First-principles data

orthorhombic Fe3Zn intermetallic in Cmmm
functional: DFT-r2SCAN
formation energy per atom: 0.00 eV atom⁻¹

MgBe2Se3 in Cmc21
functional: DFT-r2SCAN
formation energy per atom: -1.08 eV atom⁻¹

tetragonal chromium palladium nitride (Cr3PdN) in P-4m2, NSP calculation
functional: DFT-r2SCAN
formation energy per atom: -0.01 eV atom⁻¹

monoclinic As2TeS2 in C2/m
functional: r²SCAN+rVV10
formation energy per atom: -0.08 eV atom⁻¹

orthorhombic bismuth chromite in Pnma
functional: DFT-HSE06
formation energy per atom: -1.69 eV atom⁻¹

Sr12Zn2Co6O25 in C2/m
functional: r²SCAN+U
formation energy per atom: -2.25 eV atom⁻¹

rhombohedral calcium manganese tin oxide (CaMn2SnO6) in R3
functional: r²SCAN+U
formation energy per atom: -2.26 eV atom⁻¹

orthorhombic Mg4Te3Se in Pmn2_1
functional: DFT-r2SCAN
formation energy per atom: -1.16 eV atom⁻¹

CsBrF6 in R-3
functional: DFT-r2SCAN
formation energy per atom: -1.59 eV atom⁻¹

orthorhombic phosphorus oxybromide in Pnma
functional: HSE06+D3
formation energy per atom: -0.82 eV atom⁻¹
experimental value: formation enthalpy -458.6 kJ/mol (298.15 K)

beta-manganese monoboride
functional: DFT-r2SCAN
formation energy per atom: -0.47 eV atom⁻¹
experimental value: formation enthalpy -75.3 kJ/mol (298 K)

HfZrN in P3m1, no spin
functional: DFT-r2SCAN
formation energy per atom: -1.35 eV atom⁻¹

orthorhombic iodine
functional: r²SCAN+rVV10
formation energy per atom: 0.00 eV atom⁻¹

orthorhombic Zr8Bi intermetallic in Cmcm
functional: DFT-r2SCAN
formation energy per atom: -0.05 eV atom⁻¹

pyrochlore yttrium dititanate
functional: DFT-HSE06
formation energy per atom: -3.50 eV atom⁻¹
experimental value: formation enthalpy -3874 kJ/mol, or -3.65 eV/atom (298 K)

orthorhombic Gd2Co2Cu intermetallic in Immm
functional: DFT-r2SCAN
formation energy per atom: -0.08 eV atom⁻¹

hexagonal RbZnBi intermetallic in P6_3/mmc
functional: MS2
formation energy per atom: -0.23 eV atom⁻¹

orthorhombic Si2BP in P222_1
functional: r²SCAN+rVV10
formation energy per atom: -0.07 eV atom⁻¹

ErAsTe in Pnma
functional: vdW-DF-cx
formation energy per atom: -1.22 eV atom⁻¹

rhombohedral magnesium mercury oxide (MgHgO2) in R-3m
functional: DFT-r2SCAN
formation energy per atom: -1.69 eV atom⁻¹

tetragonal iron aluminum boride (FeAl2B2) in P4/mbm
functional: DFT-r2SCAN
formation energy per atom: -0.14 eV atom⁻¹

Bi3ScO6 in Ia-3
functional: DFT-r2SCAN
formation energy per atom: -1.80 eV atom⁻¹

Gd4Te7 in P-4m2
functional: DFT-r2SCAN
formation energy per atom: -1.47 eV atom⁻¹

KWSbO6 in Ima2
functional: DFT-r2SCAN
formation energy per atom: -2.07 eV atom⁻¹